At the scalar-relativistic r²SCAN level, an isolated neutral C–Na atom pair (lowest electronic state found, positive if the Na end is positive) shows a permanent dipole moment (PDM) at R = 1.3 Å of 5.81 D, a permanent dipole moment (PDM) at R = 1.4 Å of 3.80 D, a permanent dipole moment (PDM) at R = 1.5 Å of 4.94 D, a permanent dipole moment (PDM) at R = 1.6 Å of 5.60 D, a permanent dipole moment (PDM) at R = 1.8 Å of 6.35 D and a permanent dipole moment (PDM) at R = 2 Å of 6.94 D.
At the RPBE//rev-vdW-DF2 level, adsorbed SiIOH on Si-terminated tetragonal MoSi2(112) (remark: the same calculation in rev-vdW-DF2 missed its lab check) shows a reaction energy of formation from gaseous H2O, SiH4, HI and H2 of -1.43 eV.
At the transition-state theory on ωB97M(2)//PBE0-D3(BJ) level, the gas-phase reaction RuBr3 + SiH4 → RuHBr2 + SiH3Br (remark: not checked against measurements; oxidative addition wasn't searched) shows a log10(k_obs/s⁻¹) under pseudo-first-order conditions, 100 Pa co-reactant, 200 °C of 1.9, a log10(k_obs/s⁻¹) under pseudo-first-order conditions, 100 Pa co-reactant, 300 °C of 2.1 and a log10(k_obs/s⁻¹) under pseudo-first-order conditions, 100 Pa co-reactant, 400 °C of 2.2.
At the DFT (r2SCAN) level, an O atom (bonded to 3 Ga and 1 Zn; to 2 Ga and 1 Zn without the defect; 2.32 Å from the defect) at interstitial H (charge +1; as a hydroxyl; nearest metals Ga at 2.3 Å, Ga at 2.4 Å, Ga at 2.5 Å, Ga at 2.5 Å and Ga at 3.1 Å) in amorphous Ga-Zn oxide (Ga:Zn = 5:1) (remark: such values missed their lab check; a learned potential made the glass; the sign means little, as η is near 1) shows an oxygen-17 quadrupolar coupling C_Q of -2.30 MHz and a ηQ of 0.98.
At the DFT-PBEsol level, Mo substituting for Si at the coincidence interface of tetragonal MoSi2(110) with Si-terminated 3C-SiC(111) (one antisite atom per 0.71 nm², matched at 4:9 surface cells, rotated by 0.1°, SiC strained by -2% and -2.3%) (remark: the same calculation in r2SCAN missed its lab check; an idealized interface, with no sites tried inside the SiC; includes a transfer of charge that parted faces wouldn't have) shows a Rice–Wang ΔW_sep per antisite atom, antisite on the SiC fracture surface (negative = embrittling) of 2.72 eV.
At the ωB97M-V/SMD//B3LYP-D4 with no outer waters level, the neutral complex [Y(HO2)3(H2O)3] in water (roughly capped square antiprismatic, singlet, ligand bound by 3 O and 3 OH, protonated at coordinated O ×3; ligand, in any protonation state: peroxide) shows an Y IAO atomic charge of 1.32 e, an average net charge per HO2 ligand from IAO population analysis of -0.60 e, a mean IAO charge of the aqua ligands of 0.16 e and a highest IAO charge on any H atom of 0.432 e.
At the DFT (r2SCAN) level, an O atom (neighbours Zn at 1.94 Å (which has 4 O), Zn at 1.97 Å (4 O), In at 2.29 Å (5 O), In at 2.47 Å (6 O); 1.57 Å from the defect) at an O vacancy holding one H (charge -1; as H on metal; the missing O was bonded to 2 In and 2 Zn; nearest metals Zn at 1.8 Å, In at 2.0 Å, In at 2.3 Å, Zn at 2.4 Å and Zn at 3.3 Å) in a-InZnO (In:Zn = 1:3) (remark: such values missed their lab check; a learned potential made the glass; it may ionize in a larger cell; metals trap two of the electrons, and in HSE06 such forms are almost never as stable as charge +1) shows an oxygen-17 quadrupolar coupling C_Q of 1.77 MHz and a ηQ of 0.64.
According to optB88-vdW on rev-vdW-DF2 geometries, an ordered monolayer of the alkene C8H7F9 (Si-H* + R-CH=CH2 → Si-CH2CH2R*, R = 1H,1H,2H,2H-perfluorohexyl) on 2×1 reconstruction of Si(100) with one H at each end of every dimer (3.38 molecules per nm², 2 per cell) (remark: this kind of calculation missed its lab check; such changes were mostly too negative) has a work function change upon coating (vacuum level shift, no band bending) of 0.59 eV.
At the r²SCAN with semicore states level, a Zn atom (bonded to 4 O at 1.91 to 2.11 Å) in InGaZnO4 in the amorphous phase (defect-free, quenched sample 2) (remark: such values missed their lab check; a learned potential made the glass) shows a zinc-67 quadrupolar coupling C_Q of -23.5 MHz.
At the r²SCAN+rVV10 level, a shorted capacitor of tetragonal (P4mm) PbTiO3 (001) between RuO2-ended SrRuO3(001) electrodes (17 cation planes thick, ending in PbO, cubic perovskite SrRuO3 strained to fit the film, abrupt single-domain model, with Sr in place of all the outermost cations at its top interface, polarized toward the top interface, at the interface that the polarization points away from) (remark: not checked against measurements) shows an interface distance d from the film's terminal cations to the electrode's first atomic layer of 2.26 angstrom, a buckling of the interfacial electrode plane of 0.11 angstrom, an areal charge density σ of the nearer electrode half from Bader analysis of -0.08 e/nm², a Bader atomic charge averaged over the film's outermost O atoms of -1.12 e and a z(outermost O) − z(outermost cations) in the film (z pointing outward) of 0.23 angstrom.
At the r²SCAN+rVV10 level, HfCl4 adsorbed on Ge(100)-(2×1), with one H on each dimer atom (coverage 0.78 per nm², intact) (remark: not checked against measurements) shows an Ead (negative values indicate attraction to the surface) of -0.56 eV.
According to ωB97M-V//r²SCAN+rVV10, atomic F adsorbed on α-quartz SiO2(0001) with 9.7 geminal silanols per nm² (coverage 0.70 per nm²) (remark: the same calculation in r2SCAN+rVV10 missed its lab check; a bond of the surface opens) has an Ead (negative values indicate attraction to the surface) of -0.74 eV and a binding energy relative to ½ F2 (negative = more stable than ½ F2) of 0.08 eV.
According to r²SCAN+rVV10//rev-vdW-DF2, the reaction 2 CoCp2(g) + 9 AlH3(N(CH3)3)(g) → Co2Al9(s) + 9 N(CH3)3(g) + 10 C2H4(g) + 7/2 H2(g) (remark: this method missed its lab check, putting depositions too far uphill) has a ΔEel for the reaction of -4.30 eV, a ΔG_rxn (200 °C, each gas at 1 bar) of -11.05 eV, a ΔG_rxn (300 °C, each gas at 1 bar) of -12.64 eV and a ΔG_rxn (400 °C, each gas at 1 bar) of -14.20 eV.
At the DFT (r2SCAN) level, the bcc Mo(110) / Zr-terminated CrB-type ZrSi(010) junction (listed from the bottom up, matched at 12:6 surface cells, strained by up to 1.7%, close-packed rows parallel) (remark: this method missed its lab check; an idealized interface; it has moments that may be an artifact) shows a work of adhesion between lower Mo and upper ZrSi of 3.28 J m-2.
According to LAK on r²SCAN geometries, an O atom (bonded to 1 In and 4 Zn; to 2 In and 3 Zn without the defect; 2.77 Å from the defect) at interstitial H (charge -1; as H on metal; nearest metals In at 1.9 Å, In at 1.9 Å, In at 3.1 Å, Zn at 3.1 Å and Zn at 3.2 Å) in amorphous In-Zn oxide (In:Zn = 1:2) (remark: such values missed their lab check; a learned potential made the glass; usually not the lowest form at this charge) has an oxygen-17 quadrupolar coupling C_Q of 2.93 MHz.
At the ωB97X-D3(BJ) level, gaseous Ta(NMe2) (name: (dimethylamido)tantalum) shows a zero-point energy correction of 2.227 eV.
At the rev-vdW-DF2 level, a MoSe2/WSe2/WSe2 trilayer with AbA CaC AcA stacking (bottom to top) (sites lettered from the bottom, anions in capitals, strained to a common lattice) (remark: not checked against measurements) shows a lattice const. of 3.297 angstrom, an interlayer binding energy per unit area per interface of 22.76 meV/Å², an electrostatic potential difference (vacuum above minus vacuum below) of 94.9 mV and an out-of-plane polarization P_2D (positive upward) of 0.840 pC/m.
At the r²SCAN ΔSCF on r²SCAN+rVV10 geometries level, an F atom (bonded to Ti, and to Ru of the surface) of intact adsorbed TiF4 on clean RuAl(110) surface (coverage 1.00 per nm²) (remark: not checked against measurements) shows a F 1s binding energy shift relative to F bonded to Ti in gas-phase TiF4 (work function of the adsorbate-free surface added) of -4.12 eV, a F 1s XPS shift due to initial-state effects, relative to Ti-bound F in TiF4 vapor, after adding the work function of the surface without adsorbate of -1.12 eV and a screening term in ΔEB(F 1s) relative to Ti-bound F in TiF4(g), with the adsorbate-free work function φ added to the Fermi-referenced EB of -3.00 eV.
According to r²SCAN+rVV10, Hf(NMe2)4 adsorbed on bare rutile TiO2(110) (coverage 0.87 per nm², reacted: split into HfC6H18N3 (on O and Ti) and C2H6N (on Ti), 1 Hf-N bond opened) (remark: not checked against measurements; depends on the slab's thickness; other products may be lower) has a reactive adsorption energy relative to the gas-phase molecule (negative = exothermic) of -4.21 eV.
According to DFT (r2SCAN), wurtzite AlN with Ca on 16.7% of the cation sites and Hf on 16.7% of the cation sites ((0001) film at +3% biaxial strain, one quasi-random Al32Ca8Hf8N48 cell, single domain) (remark: not checked against measurements) has an e33 of 2.41 C/m², an e31 of -0.43 C/m², an e15 of -0.09 C/m² and an e31,eff of a substrate-clamped thin film of -1.89 C/m².
According to B2GP-PLYP-D3(BJ)//ωB97X-D3(BJ), the gas-phase ion-pair formation e⁻ + MoSF → MoF⁺ + S⁻ + e⁻ (remark: not checked against measurements) has a thermochemical reaction threshold ΔE(0 K) of 10.56 eV.
At the r²SCAN+rVV10 level, a surface O atom (bonded to H and Al, and to Si of the adsorbate; donating an H bond to O; 0.3 Å above the adsorbate-free surface's top heavy atom) beside intact adsorbed SiCl2 on hydroxylated (0001) surface of α-Al2O3 with a bridging OH density of 15.3 nm⁻² (coverage 0.73 per nm²) shows a bond length d(O-H) of 1.01 angstrom, a bond length d(O-Al) of 1.94 angstrom, a r(O_surf–Si_ads) of 1.80 angstrom and a H···A contact length of the donated hydrogen bond (A = O) of 1.73 angstrom.
According to RPBE, S impurity at the coincidence interface of (111)-oriented Ir and (0001)-oriented Ti (one solute atom per 1.02 nm², matched at 16:13 surface cells, rotated by 13.9°, Ti strained by 2.7% and 2.7%) (remark: not checked against measurements; an idealized interface, with no sites tried inside the Ti; the interface's composition is only metastable; a lower structure may exist; a lower, rearranged form isn't counted) has an energy change on moving the solute from a substitutional site in bulk Ir to the most stable segregation site of -1.40 eV.
According to HSE06 on r²SCAN geometries, an O atom (bonded to 1 In and 2 Ga at 1.91 to 2.05 Å) in a-InGaZnO (In:Ga:Zn = 1:2:1) (defect-free, quenched sample 1) (remark: such values missed their lab check; a learned potential made the glass) has an oxygen-17 quadrupolar coupling C_Q of 5.99 MHz.
At the PBEsol on r²SCAN+rVV10 geometries level, a freestanding ZrO2 membrane with (010) faces and 6 cation layers, derived from the polar oIII polymorph (Pca2_1) (polar axis c, with 1 × (O replaced by 2 Cl) on each face per 27 Å² cell) (remark: not checked against measurements) shows a surface energy σ (mean of both faces, relative to the crystal and free HCl and H2O at 0 K) of 0.9 J m-2, an energy with respect to the bulk monoclinic (P21/c) phase and isolated HCl and H2O molecules at 0 K of 292.8 meV per cation, a ΔE_bulk of the parent phase relative to the m-phase (P21/c) of 52.3 meV per cation, a formation energy of the Cl-substituted slab from the clean slab and HCl with loss of H2O, per O replaced by 2 Cl (negative if favourable) of -1.417 eV and a magnitude of the vacuum-level step across the film of 0.00 eV.
At the ωB97M-V//PBE0-D3(BJ) level, the gas-phase reaction [GaCl2(SMe)]2 → 2 GaCl2(SMe) (remark: not checked against measurements) shows a heat of dissociation at 298 K of 154.8 kJ/mol, a Gibbs free energy change of the reaction at 298 K and 1 bar of 93 kJ/mol, a Gibbs free energy change of the reaction at 500 K and 1 bar of 51 kJ/mol and a Gibbs free energy change of the reaction at 700 K and 1 bar of 10 kJ/mol.
At the scalar-relativistic r²SCAN level, an isolated neutral K–V atom pair (lowest electronic state found, spin-unrestricted) shows a N↑ − N↓ at 1.8 Å separation of 4, a N↑ − N↓ at 2 Å separation of 6, a N↑ − N↓ at 2.2 Å separation of 6, a N↑ − N↓ at 2.4 Å separation of 4 and a N↑ − N↓ at 2.6 Å separation of 4.
At the CCSD(T)//ωB97X-D3(BJ) level, the gas-phase dissociative ionization e⁻ + BMe2Br → BMeBr + CH3⁺ + 2 e⁻ (remark: not checked against measurements) shows a thermochemical reaction threshold ΔE(0 K) of 14.24 eV.
At the DFT (r2SCAN) level, an O atom (bonded to 1 In, 1 Ga and 2 Zn; 3.65 Å from the defect) at interstitial H (charge -1; as a hydroxyl; nearest metals Zn at 2.4 Å, Zn at 2.4 Å, In at 2.6 Å, In at 2.7 Å and In at 2.9 Å) in a-InGaZnO (In:Ga:Zn = 3:1:2) (remark: not checked against measurements; a learned potential made the glass; the structure isn't a minimum in HSE06; it may ionize in a larger cell; metals trap two of the electrons, and in HSE06 such forms are almost never as stable as charge +1; includes a lasting rearrangement of the glass; without the cell's charged background, about 0.2 eV higher per unit of positive charge; with the core hole its sign may differ) shows an O 1s binding energy shift without final-state effects, relative to the O average in the defect-free film of -0.34 eV and an O 1s binding energy shift in the initial-state approximation, relative to the same atom without the defect of -0.18 eV.
According to DFT-PBEsol, atomic chlorine adsorbed on the (111) surface of Cu (Fm-3m) (unreconstructed, with the B step (close-packed, with a triangular microfacet), on the vicinal (332) surface with terraces 11.7 Å wide, one Cl per 7.6 Å of step, with Cl at the step, bonded to 2 Cu of the step's edge) has a vertical position with respect to the bulk-terminated step edge (positive upward) of 1.64 angstrom, an in-plane offset Δx from the unrelaxed step edge in the step-down direction of 0.63 angstrom and a shortest Cl-Cu interatomic distance of 2.22 angstrom.
According to RPBE//PBE0-D3(BJ), the gas-phase reaction Ti(CH3)2Cp2 → Ti(CH3)2Cp + Cp (remark: not checked against measurements) has a reaction enthalpy ΔrH at T = 298 K of 247.4 kJ/mol.
According to LAK on r²SCAN geometries, a Ga atom (neighbours O at 1.80, 1.85, 1.91 and 1.93 Å; nearest metal In at 3.02 Å; 1.91 Å from the defect) at an O vacancy (charge +1; the missing O was bonded to 1 In, 1 Ga and 2 Zn; nearest metals Ga at 1.9 Å, In at 2.0 Å, Zn at 2.0 Å, Zn at 2.8 Å and Zn at 2.9 Å) in a-InGaZnO (In:Ga:Zn = 5:1:6) (remark: a learned potential made the glass; it may ionize in a larger cell; this form is never the stable one in HSE06) has a site-projected s spin magnetisation (PAW sphere) of 0.006 electrons, a p spin population ρp inside the atom's PAW sphere of 0.013 electrons and a local d spin magnetization in the PAW sphere of 0.010 electrons.